Calculated properties

crystal; space group; case; method; remark; result
wurtzite GaN; No. 186; boron–nitrogen complex (B(Ga)–N(i)), charge +3, Cs symmetry, local vibrational mode: the 3rd highest of 13; r²SCAN; -; "harmonic wavenumber 1144 cm-1; harmonic wavenumber (¹⁵N in place of ¹⁴N at the defect's N) 1120 cm-1"
Si(100)-(2×1), with one OH and one H on each dimer, and every OH on the same side of the row, then modified (OH replaced by Cl: 0.8 per nm²); -; recoil ejection of SiCl from the surface, kick along the outward normal to the group SiCl as a whole, which has 3 Si-Si bonds to the surface and whose Si lies 2.10 Å below the highest atom, 1.18 nm² cell at 0 K; r2SCAN+rVV10 on r2SCAN geometries; the same calculation in r2SCAN missed its lab check on differences between elements' cohesive energies; frozen-atom removal energy (to take neutral SiCl far away with every atom frozen) 6.62 eV
(101)-oriented alpha-cristobalite SiO2 with a silanol number of 4.9 OH/nm2 (all single silanols); -; reaction O-H* + SiMe4 → O-SiMe3* + CH4 (first ligand exchange), simulation cell of area 1.63 nm²; r2SCAN+rVV10; -; "highest occupied level of the slab (after the step, with any gaseous product gone, relative to vacuum) -7.39 eV; lowest unoccupied level of the slab (after the step, with any gaseous product gone, relative to vacuum) -1.37 eV; change in the cell's outward dipole (after the step, with any gaseous product gone, from the surface before the step) 0.20 e Å"
hydroxylated wurtzite ZnO (10-10) with terminal OH, bridging OH and H2O densities of 3.0, 3.0 and 3.0 nm⁻² respectively; -; reaction O-H* + WF6 → O-WF5* + HF (first ligand exchange), surface supercell of 1.34 nm²; r2SCAN+rVV10; "this method missed its lab check on barriers; other bonds change too"; "activation barrier (from the adsorbed state) 1.17 eV; transition-state energy (relative to the separated reactants) -0.70 eV; reverse barrier (from the adsorbed products) 0.65 eV; overall barrier (largest rise from any state to a later one, desorption included) 1.24 eV"
BF3 adsorbed at the bare (001) face of monoclinic HfO2; -; molecular adsorption, coverage 0.95 nm⁻²; RPBE-D3//r2SCAN+rVV10; "not checked against measurements; partly dissociated, with a bond stretched by over 18%; the surface is metastable, as it has a lower form; at best metastable, as a reacted form is lower in r2SCAN+rVV10; a bond of the surface opens"; adsorption energy (negative if bound) -2.16 eV
pristine α-Al2O3(1-102); -; ordered monolayer of the amine C6H7N (R-NH2 → RNH2*, R = phenyl), molecules packed at 4.11 per nm², 2 to a cell; rev-vdW-DF2; -; "mean number of bonds to the surface 1 per molecule; mean bond length from the molecule's N to the surface's Al 2.04 Å"
gaseous GeMe2(NH2); -; name: amidodimethylgermanium; binary-encounter-Bethe (BEB) theory on G0W0 levels//ωB97X-D3(BJ); not checked against measurements; "electron-impact ionization rate coefficient (Maxwellian electrons, kT = 2 eV) 6.9e-16 m³/s; electron-impact ionization rate coefficient (Maxwellian electrons, kT = 3 eV) 4.1e-15 m³/s; electron-impact ionization rate coefficient (Maxwellian electrons, kT = 5 eV) 2.2e-14 m³/s; electron-impact ionization rate coefficient (Maxwellian electrons, kT = 10 eV) 1e-13 m³/s"
the gas-phase reaction La(OMe)3 → La(OMe)2 + OMe; -; -; a collision-limit estimate on CCSD(T)//PBE0-D3(BJ); not checked against measurements; "log10 of an upper bound on the high-pressure rate constant in s⁻¹ (200 °C) -31.0; log10 of an upper bound on the high-pressure rate constant in s⁻¹ (300 °C) -22.4; log10 of an upper bound on the high-pressure rate constant in s⁻¹ (400 °C) -16.3"
the reaction HCOOH* + Cl* → HCOO* + HCl* on Rh(100); -; -; harmonic transition-state theory on optB88-vdW//rev-vdW-DF2; "the same calculation in rev-vdW-DF2 missed its lab check on barriers; freeing the products takes more than this barrier; probably too high; no saddle, and the path may rise further; a reactant or product has no intact minimum"; "log10 of the forward rate constant in s⁻¹ (200 °C, per site at unit coverages) 4.5; log10 of the forward rate constant in s⁻¹ (300 °C, per site at unit coverages) 6.1; log10 of the forward rate constant in s⁻¹ (400 °C, per site at unit coverages) 7.3"
β-Si3N4(0001) substrate with reactive-site densities of 6.0 NH2/nm² and 6.0 NH/nm²; -; reaction N-H* + V(NMe2)4 → N-V(NMe2)3* + HNMe2 (first ligand exchange), surface supercell of 1.50 nm²; transition-state theory on ωB97M-V//r2SCAN+rVV10; r2SCAN+rVV10 missed its lab check on barriers; "log10 of the rate constant of crossing the barrier in s⁻¹ (from the adsorbed state, 100 °C) -7.1; log10 of the rate constant of crossing the barrier in s⁻¹ (from the adsorbed state, 200 °C) -3.0; log10 of the rate constant of crossing the barrier in s⁻¹ (from the adsorbed state, 300 °C) -0.3; log10 of the rate constant of crossing the barrier in s⁻¹ (from the adsorbed state, 400 °C) 1.6"
O3≡Si• dangling bond near the SiO2/Si(110) interface; -; 4.3 Å into the amorphous SiO2 from interface 2, total charge 0, reaction: Si-H + H2O → Si-OH + H2; r²SCAN; "one path at one site in one model; may include a change elsewhere in the stack; the reactants have a lower arrangement; not checked against measurements"; "forward barrier 0.88 eV; reaction energy (final less initial state) -1.26 eV"
rhombohedral perovskite LaAlO3; -; cobalt at the aluminum position (CoAl), spin magnetic moments of 2 and 3 μB in charge states 0 and -1, respectively, metastable in charge state 0; HSE06; a lower electronic state was found; "transition level above valence band (0/-1) 2.06 eV; transition level below conduction band (0/-1) 3.41 eV"
splitting of surface-bound SiHCl3 into adsorbed SiHCl2 and one chlorine adatom on the silicon-terminated (10-12) face of NbSi2 precovered with 11.7 fluorine atoms per square nanometer; -; A = 1.53 nm²; optB88-vdW//rev-vdW-DF2; "the same calculation in rev-vdW-DF2 missed its lab check on clean surfaces' barriers; the layer has a lower arrangement that the search missed; the barrier may be too high, as the path starts above the reactants' lowest state; the surface itself rearranges; counts from the reactant's rearranged layer; the top may be too high, as its layer is in a higher form than the reactant's; may include a further rebuilding of the surface"; energy of the transition state relative to the gas-phase reactant 1.04 eV
amorphous oxide with a metal composition of In:Ga:Zn = 2:3:1; -; "In atom (bonded to 5 O; to 4 O without the defect; 1.99 Å from the defect) at an O vacancy (charge +2; the missing O was bonded to 1 In and 2 Ga; nearest metals Ga at 1.9 Å, In at 2.0 Å, Ga at 2.2 Å, In at 2.9 Å and Ga at 3.6 Å)"; LAK on r2SCAN geometries; "such values missed their lab check, which had only other elements; a learned potential made the glass; includes a lasting rearrangement of the glass; the sign means little, as η is near 1"; quadrupole coupling C_Q of ¹¹⁵In 200 MHz
gas-phase reaction MoO2Br2 + CH3C(O)OH → MoO2(CH3C(O)O)Br + HBr; -; -; CCSD(T)//ωB97X-D3(BJ); "the same calculation in ωB97M-V missed its lab check on activation energies; its basis overbinds saddles with such heavy atoms, so the barrier is probably too low"; activation enthalpy at 298 K (from separated reactants, singlet path) 28.1 kJ/mol
Hf0.5Zr0.5O2:(Sc,Mo) in the polar Pca2₁ phase, on 12.5% and 6.25% of cation sites respectively; -; no applied stress, one quasirandom Hf13Zr13Sc4Mo2O64 supercell, single-domain homogeneous reversal by way of the T phase (P4_2/nmc); r²SCAN; "the same calculation in r2SCAN+rVV10 missed its lab check; real films switch at far lower fields"; "intrinsic coercive field from the path's steepest slope (forward) 9.4 MV/cm; intrinsic coercive field from the path's steepest slope (backward) 8.0 MV/cm"
InAlP2(P-4m2):Se_P 3.12%, 6.8×10²⁰ cm⁻³; -; ordered alloy, neutral dopants in a periodic supercell, undoped r2SCAN lattice parameters, without SOC; r²SCAN; "the same calculation in HSE06 missed its lab check; the sampled k-points may miss some valleys"; "optical effective mass (undoped host with as many electrons in jellium) 0.427 m_e; unscreened plasma energy (undoped host with as many electrons in jellium) 1.48 eV"
4H-SiC; -; niobium at the silicon position (NbSi), 4H polytype, charge -1, spin 1, on the quasi-cubic site of Si, about C3v symmetry, nucleus: Nb with 5 C at 2.08 to 2.78 Å, part of the defect and with the most spin; HSE06; "transition-metal guests' couplings missed their lab check; much of the isotropic part may be the PAW potential's error; the PAW potential put a test molecule's isotropic part far off; the orbital term is left out, and may be large"; isotropic ⁹³Nb hyperfine coupling a -135 MHz
H-passivated Si0.5Ge0.5(100)-2×1 (one H on every dimer atom) after an uptake of 4.9 HF/nm²; -; recoil ejection of SiF3 from the surface, whole SiF3 group kicked along the outward surface normal, 1 Si–Ge bond to the surface, group's Si atom 1.44 Å below the topmost atom, 1.22 nm² cell, 0 K; r²SCAN; on a coarse k-mesh that may miss the band edges; theoretical band gap of the slab (before the kick) 1.93 eV
monoclinic ZrO2; P21/c; Cl on O's site next to Mg on Zr's site, charge 0, spin 1/2, on the O site with 3 Zr at a mean 2.09 Å, about C1 symmetry, nucleus: Mg with 5 O at 1.95 to 2.45 Å and 1 Cl at 2.34 Å, part of the defect, 2.33 Å from the atom with the most spin; DD-PBE0 on HSE06 geometries; "this charge is never the stable one; the isotropic part lacks core polarization"; "isotropic ²⁵Mg hyperfine coupling a 1.28 MHz; axial ²⁵Mg hyperfine coupling b (A∥ = a + 2b) -0.22 MHz"
amorphous In-Ga-Zn oxide (In:Ga:Zn = 2:1:2); -; "O atom (bonded to 3 In and 1 Zn; 3.01 Å from the defect) at an O vacancy with one H 2.9 Å away (charge -1; as H on metal; the missing O was bonded to 2 Ga and 1 Zn; the metals nearest to the vacant site are In at 2.1 Å, In at 2.1 Å, Zn at 2.2 Å, Zn at 3.3 Å and Ga at 3.4 Å)"; HSE06 on r2SCAN geometries; "such values missed their lab check; a learned potential made the glass; it may ionize in a larger cell; metals trap two of the electrons, and in HSE06 such forms are almost never as stable as charge +1; includes a lasting rearrangement of the glass; the sign means little, as η is near 1"; quadrupole coupling C_Q of ¹⁷O 2.02 MHz
bare tetragonal SrTiO3(001), SrO-ended; -; ordered monolayer of the phosphonic acid C18H39O3P (R-PO(OH)2 → RPO3H* + H*, R = octadecyl, H* on a surface anion), molecules packed at 2.2 per nm², 2 to a cell; r2SCAN+rVV10 on rev-vdW-DF2 geometries; "not checked against measurements; protons moved, so the layer isn't quite the equation's product; includes a rearrangement of the surface"; reaction energy per molecule (from the uncoated surface and the gas, negative if favourable) -4.93 eV
gaseous Zr(CH2Ph)Cl3; -; name: (benzyl)trichlorozirconium; G0W0@ωB97X-D3(BJ)//ωB97X-D3(BJ); not checked against measurements; "binding energy of occupied level 7 (counted from the highest, with levels of like energy grouped) 12.0 eV; binding energy of occupied level 8 (counted from the highest, with levels of like energy grouped) 12.2 eV; binding energy of occupied level 9 (counted from the highest, with levels of like energy grouped) 12.3 eV; binding energy of occupied level 10 (counted from the highest, with levels of like energy grouped) 12.7 eV; binding energy of occupied level 11 (counted from the highest, with levels of like energy grouped) 12.8 eV; binding energy of occupied level 12 (counted from the highest, with levels of like energy grouped) 13.1 eV"
gas-phase protolysis Ru(Me-amd)2(CO)2 + HCl → Ru(Me-amd)Cl(CO)2 + HMe-amd; -; HMe-amd: N,N'-dimethylacetamidine, Me-amd: N,N'-dimethylacetamidinate; ωB97X-D3(BJ) (ωB97X-V for some structures); -; "reaction entropy at 298 K and 1 bar 54.2 J/(mol K); zero-point contribution to the reaction enthalpy 12.0 kJ/mol"